Calculations on Ga4MgO7 (space group C2/c, No. 15) with r2SCAN with HSE06 band edges yield a Fermi-level limit for hole doping measured upward from the top of the valence band of 2.31 eV and an n-type doping limit (E_CBM − EF) of -0.20 eV.

With r2SCAN with HSE06 band edges, we obtain for BaGa2Ge2O8 (space group P21/c) (remark: only lower bounds) a Fermi-level limit for hole doping measured upward from the top of the valence band of 2.40 eV and an n-type doping limit (E_CBM − EF) of 0.47 eV.

Calculations on ScSr3P3 (space group P2_1/c, No. 14) with r2SCAN+rVV10 with HSE06 band edges yield a Fermi-level limit for hole doping measured upward from the top of the valence band of 0.88 eV and an n-type doping limit (E_CBM − EF) of -0.29 eV.

With r2SCAN+rVV10 with HSE06 band edges, we obtain for α-germanium monotelluride a Fermi-level limit for hole doping measured upward from the top of the valence band of -0.44 eV and an n-type doping limit (E_CBM − EF) of 0.66 eV.